Calculated properties

Q: What does r2SCAN0 give for NaYCl₄ in No. 13?
A: The magnetic moment is 0.00 μ_B/atom.